Calculated properties

HgHfN<sub>2</sub> (mercury hafnium nitride) (P3m1) was studied in r2SCAN, where its computed smallest direct gap equals 0.549 eV.
LiTmS<sub>2</sub> (lithium thulium sulfide) (R-3m) was studied in r2SCAN, where its net magnetic moment equals 0.5 μB/atom.
Within MEAM (force field), intermetallic NiPt (Amm2) ([001] axis strained uniaxially by +1%) is found to have an energy relative to the unstrained cell of 0.880 meV/atom and a uniaxial stress, positive in tension of 2.152 GPa.
TiTaSe<sub>4</sub> (titanium tantalum selenide) (C2/m) was studied in r²SCAN+rVV10, where its density equals 6.786 g/cm³, its mean distance to the nearest neighbour equals 2.567 Å, its lattice constant a equals 13.81 Å, its lattice constant b equals 3.520 Å, its lattice constant c equals 6.110 Å and its β of the conventional cell equals 116.2 °.
Within HSE06+D3(BJ), C<sub>6</sub>Al<sub>2</sub>Cl<sub>10</sub>N<sub>2</sub>Se<sub>4</sub> (P-1) (remark: doubtful: it includes the strain energy of another functional's geometry) is found to have a formation energy of -0.5 eV/atom.
Within PBEsol, Co<sub>4</sub>InSn<sub>2</sub>Sb (cobalt indium tin antimonide) (I4/mmm) (constrained to the Ag<sub>4</sub>InSn<sub>2</sub>Sb lattice) is found to have a density of states within about 0.2 eV of the Fermi level of 2.244 states/eV per atom, a spin polarisation near the Fermi level of -73.90 % and a largest spin moment on one atom of 1.395 μB.
Within PBEsol, BaSrLaTaO6 (Cm) (+1.5% uniaxial strain along [001]) is found to have a mean electron effective mass of 0.87 m_e.
Within r2SCAN, CsFr<sub>3</sub>BrCl<sub>3</sub> (Amm2) is found to have a volume of 46 Å³/atom.